formula, space group, case, functional, remark, result
Ta-Cu compound TaCu, P4/nmm, "(110) surface plane, thickness t = 7.9 Å", HSE03, -, density of electronic states g(E) within roughly 0.2 eV on either side of the Fermi level 0.746 states/eV per atom
Sc-Pt compound Sc3Pt2, -, "(10-10) film, ≈12 Å thick, Pt → Ni substitution at the outermost Pt sites", vdW-DF3-opt2, -, density of electronic states g(E) within roughly 0.2 eV on either side of the Fermi level 0.915 states/eV per atom
Ag-Cu-Al compound Ag2Cu3Al, P2/m, -, PBEsol, -, density of electronic states g(E) within roughly 0.2 eV on either side of the Fermi level 0.281 states/eV per atom; Hill shear modulus 44.47 GPa; VRH Young's modulus 120.4 GPa; Poisson's ratio (Voigt–Reuss–Hill average) 0.353; aggregate compressional wave velocity VP 4.730 km/s; transverse elastic wave velocity in the polycrystal 2.252 km/s
Ta-Rh-Al compound TaRhAl2, P4/mmm, -, WC, -, density of electronic states g(E) within roughly 0.2 eV on either side of the Fermi level 0.330 states/eV per atom
Ba2MgAu, -, "(110) film, about 8 Å thick (on the ordered crystal's own axes), with Cu for the outermost Au", PBEsol, -, density of electronic states g(E) within roughly 0.2 eV on either side of the Fermi level 1.134 states/eV per atom
Ru-Co-Al compound RuCo4Al5, P4/mmm, "(101) surface plane, thickness t = 11.2 Å", PBEsol, -, density of electronic states g(E) within roughly 0.2 eV on either side of the Fermi level 0.631 states/eV per atom; spin polarization around the Fermi energy -16.83 %; max. atomic spin moment ms 1.465 μB
Y5Bi4Se, I4/m, "(100) surface, 9.7 Å film", PBEsol, doubtful, density of electronic states g(E) within roughly 0.2 eV on either side of the Fermi level 0.397 states/eV per atom
TiSe2, R-3m, "sheet, 1 layer", LDA, -, density of electronic states g(E) within roughly 0.2 eV on either side of the Fermi level 0.329 states/eV per atom
AuAg, P-6m2, "(11-20) surface, 8.6 Å film", r2SCAN, -, density of electronic states g(E) within roughly 0.2 eV on either side of the Fermi level 0.329 states/eV per atom
Mg-Pd compound Mg2Pd, I4/mcm, "(100) surface plane, thickness t = 12.6 Å", PBEsol, doubtful, density of electronic states g(E) within roughly 0.2 eV on either side of the Fermi level 0.472 states/eV per atom
YIr3, C2/m, "(100) surface, 12.9 Å film", HSE06, -, density of electronic states g(E) within roughly 0.2 eV on either side of the Fermi level 0.629 states/eV per atom
LaRhPdSbAs, P4/nmm, "(100) surface, 13.4 Å film", r2SCAN, -, density of electronic states g(E) within roughly 0.2 eV on either side of the Fermi level 0.514 states/eV per atom
Mg-Pd-Sn compound Mg5Pd6Sn, P2/m, "(001) surface plane, thickness t = 19.9 Å", HSE06, -, density of electronic states g(E) within roughly 0.2 eV on either side of the Fermi level 0.331 states/eV per atom
scandium vanadium carbide (Sc2VC2), C2/c, "(010) surface plane, thickness t = 9.7 Å", r2SCAN, -, density of electronic states g(E) within roughly 0.2 eV on either side of the Fermi level 0.731 states/eV per atom
Hf-Fe-Pt-Al compound HfFePtAl, F-43m, "(110) surface plane, thickness t = 10.9 Å", HSE06, -, density of electronic states g(E) within roughly 0.2 eV on either side of the Fermi level 0.192 states/eV per atom; spin polarization around the Fermi energy 39.89 %; max. atomic spin moment ms 2.791 μB
CaIr2Sn2, P4/nmm, -, HSE06, -, density of electronic states g(E) within roughly 0.2 eV on either side of the Fermi level 0.359 states/eV per atom
Hf-Zr-Ni compound Hf2ZrNi, P4/mmm, "(110) surface plane, thickness t = 4.5 Å", LDA, -, density of electronic states g(E) within roughly 0.2 eV on either side of the Fermi level 1.138 states/eV per atom
iron zirconium silicide (Fe2Zr3Si4), -, "(010) film, thickness: approx. 8 Å, indexing: ordered cell, substitution: Cu for outermost Fe", r2SCAN, -, density of electronic states g(E) within roughly 0.2 eV on either side of the Fermi level 0.460 states/eV per atom
Ti-Ta-Pt-Al compound TiTaPtAl3, Amm2, "(110) surface plane, thickness t = 8.2 Å", HSE06, -, density of electronic states g(E) within roughly 0.2 eV on either side of the Fermi level 0.420 states/eV per atom
Ti2Nb3N5, C2/m, "(001) surface, 19.4 Å film", WC, -, density of electronic states g(E) within roughly 0.2 eV on either side of the Fermi level 0.381 states/eV per atom
Hf-Mo-In compound Hf2MoIn, P4/mmm, "(110) surface plane, thickness t = 9.7 Å", MGGAC, -, density of electronic states g(E) within roughly 0.2 eV on either side of the Fermi level 0.924 states/eV per atom
Ir-Ni-Ga compound Ir2Ni5Ga, Fmmm, "(110) surface plane, thickness t = 10.4 Å", HSE12s, -, density of electronic states g(E) within roughly 0.2 eV on either side of the Fermi level 0.660 states/eV per atom
Ta3AsP2(11-20) surface, P-6m2, thickness t = 8.3 Å, HSE06, -, density of electronic states g(E) within roughly 0.2 eV on either side of the Fermi level 0.238 states/eV per atom
ScZrRuIr, F-43m, -, r2SCAN+SOC, -, density of electronic states g(E) within roughly 0.2 eV on either side of the Fermi level 0.240 states/eV per atom